* RbTh2PdAs3 (P-6m2): r²SCAN high-frequency dielectric constant ε∞ 12.42
* La2CoAlO6 (R-3): r²SCAN+U high-frequency dielectric constant ε∞ 5.20, lowest zone-center optical phonon frequency 52 1/cm, maximum phonon frequency ω_max at Γ (with NAC) 761 1/cm
* Na3TaO4 (P2/c): r²SCAN high-frequency dielectric constant ε∞ 3.15, lowest zone-center optical phonon frequency 80 1/cm, maximum phonon frequency ω_max at Γ (with NAC) 767 1/cm
* half-Heusler TiRhSb: r²SCAN high-frequency dielectric constant ε∞ 17.30, lowest zone-center optical phonon frequency 207 1/cm, maximum phonon frequency ω_max at Γ (with NAC) 279 1/cm, mean polar phonon frequency 228 1/cm
* LiCa2SiN3 (C2/c): r²SCAN high-frequency dielectric constant ε∞ 4.77, lowest zone-center optical phonon frequency 63 1/cm, maximum phonon frequency ω_max at Γ (with NAC) 980 1/cm, mean polar phonon frequency 160 1/cm
* TlAg3S2 (C2/m): r²SCAN high-frequency dielectric constant ε∞ 9.54, lowest zone-center optical phonon frequency 8 1/cm, maximum phonon frequency ω_max at Γ (with NAC) 276 1/cm
* Na2PdCl4 (P4/m): r²SCAN high-frequency dielectric constant ε∞ 2.92, min. optical phonon freq. 49 1/cm, maximum phonon frequency ω_max at Γ (with NAC) 344 1/cm, frequency ω for in-phase motion of sodium and its periodic copies 122 1/cm
* LiMnO4 (Cmcm): r²SCAN high-frequency dielectric constant ε∞ 3.59, min. optical phonon freq. 99 1/cm, maximum phonon frequency ω_max at Γ (with NAC) 1046 1/cm, frequency ω for in-phase motion of lithium and its periodic copies 308 1/cm
* PbICl (P4/nmm): r²SCAN high-frequency dielectric constant ε∞ 6.61
* KV3O6(SeO3)(TeO3) (P63): r²SCAN high-frequency dielectric constant ε∞ 4.39, lowest zone-center optical phonon frequency 46 1/cm, maximum phonon frequency ω_max at Γ (with NAC) 975 1/cm, mean polar phonon frequency 126 1/cm
* Na3Al3(BO3)4 (I-43d): r²SCAN high-frequency dielectric constant ε∞ 2.31, min. optical phonon freq. -67 1/cm, maximum phonon frequency ω_max at Γ (with NAC) 1412 1/cm
* V2O5 (Pnma): r²SCAN high-frequency dielectric constant ε∞ 4.86 [observed: V2O5 (Pmmn): electronic permittivity = 4]
* Ra2MgF6 (Fm-3m): r²SCAN high-frequency dielectric constant ε∞ 2.44, lowest zone-center optical phonon frequency 56 1/cm, maximum phonon frequency ω_max at Γ (with NAC) 539 1/cm
* Tl2Se3 (C2/c): r²SCAN high-frequency dielectric constant ε∞ 12.77, lowest zone-center optical phonon frequency -50 1/cm, maximum phonon frequency ω_max at Γ (with NAC) 252 1/cm
* double perovskite La2MgZrO6: r²SCAN high-frequency dielectric constant ε∞ 4.46, lowest zone-center optical phonon frequency 86 1/cm, maximum phonon frequency ω_max at Γ (with NAC) 752 1/cm, mean polar phonon frequency 154 1/cm
* Na4Ba5W7O28 (P-4): r²SCAN high-frequency dielectric constant ε∞ 3.07, lowest zone-center optical phonon frequency -33 1/cm, maximum phonon frequency ω_max at Γ (with NAC) 939 1/cm